Computed values

Formula & Symmetry & Method & Nearest neighbours (Cu–F) [Å] & Nearest neighbours (Na–F) [Å] & Nearest neighbours (Hg–F) [Å] \\
\hline
NaCuHg2F8 & Cmmm & DFT-r2SCAN & 1.90 & 2.16 & 2.25 \\